Computed values

Q: What does r²SCAN give for C on O's site next to Sr on Hf's site in monoclinic HfO2 [P21/c] (in its lowest form at each charge) (remark: the pair may not be bound; not checked against measurements)?
A: The relaxation volume ΔV$_{rel}$ of the -3 charge state, Fermi energy at the valence band edge is 23.0 Å³ and the relaxation volume in charge state -3 with the Fermi level at the conduction band minimum is 20.4 Å³.

Q: What does GGA-PBEsol give for Mo at an interstitial site (Mo$_{i}$) in zinc-blende silicon carbide (in the lowest-lying minimum on its diffusion path) (remark: not checked against measurements)?
A: The Ω$_{rel}$ at q = 0 is 17.9 Å³.